First-principles data

SnGeSSe (R3m, rhombohedral), neutral Sn interstitial, relative to the pure elements, supercell of 28 atoms by r2SCAN -> defect formation enthalpy ΔHf 2.49 eV
TaNbO5 (P21/m), neutral O vacancy (site 3 of 4), 28-atom cell, from the pure elements by PBE -> defect formation enthalpy ΔHf 5.65 eV
intermetallic PaIr3 (P4/mmm, tetragonal), neutral Pa on the Ir site (site 2 of 2), (001) biaxial strain ε = +2.4%, 32-atom cell, Ir-rich limit by PBEsol (remark: doubtful) -> defect formation enthalpy ΔHf 4.64 eV
SnZn2GeO6 (R3, rhombohedral), neutral vacant Sn site, relative to the pure elements, supercell of 40 atoms by PBE+rVV10L (remark: doubtful: it includes the strain energy of another functional's geometry) -> defect formation enthalpy ΔHf 9.34 eV
Hf6ZrInN8 (hafnium zirconium indium nitride) (I4/mmm, tetragonal), neutral Zr on the Hf site, relative to the pure elements, supercell of 32 atoms by MACE-MPA-0 (machine-learned potential) -> defect formation enthalpy ΔHf 0.08 eV
β-Zn2BaAs2 (I4/mmm, tetragonal), neutral Zn on the As site, relative to the pure elements, supercell of 25 atoms by r2SCAN (remark: doubtful: it includes the strain energy of another functional's geometry) -> defect formation enthalpy ΔHf 2.64 eV
NbW2MoS8 (Pmm2), neutral W vacancy (site 2 of 2), 24-atom cell, from the pure elements by PBE+D3(BJ) -> defect formation enthalpy ΔHf 6.66 eV
orthorhombic Ba2SiO4 (Pnma), neutral Ba vacancy (20-fold site), 28-atom cell, from the pure elements by MACE-MPA-0 (machine-learned potential) -> defect formation enthalpy ΔHf 7.38 eV
Ge3N4 (I-43d, cubic), neutral Ge interstitial, Ge-rich limit, 28-atom supercell by PBE (remark: doubtful: it includes the strain energy of another functional's geometry) -> defect formation enthalpy ΔHf 7.96 eV
Ag4SrAsSb (R3m, rhombohedral), neutral vacant As site, relative to the pure elements, supercell of 28 atoms by PBEsol -> defect formation enthalpy ΔHf 1.38 eV
SrCuSb (strontium copper antimonide) (P63/mmc, hexagonal), neutral vacant Sr site, relative to the pure elements, supercell of 24 atoms by LDA (remark: doubtful: it includes the strain energy of another functional's geometry) -> defect formation enthalpy ΔHf 4.29 eV
rhombohedral Sb2Se3 (R-3m), neutral Se vacancy (6-fold site), 35-atom cell, Se-rich by SevenNet-l3i5 (machine-learned potential) (remark: doubtful: it includes the strain energy of another functional's geometry) -> defect formation enthalpy ΔHf 1.09 eV
In3Ga2As5 (indium gallium arsenide) (Cm, monoclinic), neutral Ga on the In site (site 3 of 3), relative to the pure elements, supercell of 30 atoms by PBE -> defect formation enthalpy ΔHf -0.18 eV
chalcopyrite ZnGeP2 (I-42d, tetragonal), neutral Zn on the Ge site, relative to the pure elements, supercell of 32 atoms by PBE -> defect formation enthalpy ΔHf 1.02 eV
ScInN2 (Amm2), neutral In vacancy (site 2 of 3), 24-atom cell, from the pure elements by WC (remark: doubtful: it includes the strain energy of another functional's geometry) -> defect formation enthalpy ΔHf 4.70 eV
Ge3Si2C (P3m1, trigonal), neutral C on the Si site (site 1 of 2), relative to the pure elements, supercell of 24 atoms by PET-OMat-S (machine-learned potential) -> defect formation enthalpy ΔHf 1.17 eV